Hf on Ga's site with added H near the interface of amorphous Al2O3 on β-Ga2O3(-201), 2.3 Å into the β-Ga2O3 from interface 1 / HISS (remark: one site in one model; shallow levels aren't counted; its depth differs with its charge) / stable charge across the gap of β-Ga2O3: 2 e